DFT results

Hf2VS4Te2, neutral S vacancy (next to 1 Hf and 2 V) in a sheet, 27-atom cell; vdW-DF2; density of states within about 0.4 eV of the Fermi energy 0.306 states/eV per atom; DOS spin polarization near EF 57.87 %; M_tot per cell 6.184 μB; largest on-site spin moment 2.028 μB
Co₅Se₈ (#119); LDA; density of states within about 0.4 eV of the Fermi energy 0.753 states/eV per atom
Ag₃Br₅ (#12); TM; density of states within about 0.4 eV of the Fermi energy 0.434 states/eV per atom
MoTa₃Zn₈ (#156), neutral Zn-site vacancy (VZn) (site 4 of 4), 36-atom cell; PBEsol; density of states within about 0.4 eV of the Fermi energy 0.496 states/eV per atom